DFT results

Q: What does harmonic transition-state theory on RPBE//rev-vdW-DF2 give for the reaction Ir(cod)(Cp)* → Ir(cod)* + (Cp)* on Ir(211) precovered with 7.7 O per nm² (1.82 nm² cell, cod: 1,5-cyclooctadiene) (remark: DFT didn't follow the whole path; may be too fast, as any rise to the separated fragments isn't counted)?
A: The log10 of the rate constant of the forward reaction in s⁻¹ at 200 °C is 0.4, the log10 of the rate constant of the forward reaction in s⁻¹ at 300 °C is 2.5 and the log10 of the rate constant of the forward reaction in s⁻¹ at 400 °C is 4.0.

Task: estimate the harmonic transition-state theory on rev-vdW-DF2 result for the reaction MoCp(CO)2(NO)* → Mo(cyclo[CCHCHCHCH])(CO)2(NO)* + H* on Mo(321) precovered with 1.8 (Cp) per nm² (simulation cell of 1.67 nm² in the surface plane) (remark: this method missed its lab check on clean surfaces' barriers; an adsorbed state may be short-lived; may be too fast, as any rise to the separated fragments isn't counted).
Answer: log10 of the rate constant of the forward reaction in s⁻¹ at 200 °C 5.1, log10 of the rate constant of the forward reaction in s⁻¹ at 300 °C 6.4 and log10 of the rate constant of the forward reaction in s⁻¹ at 400 °C 7.4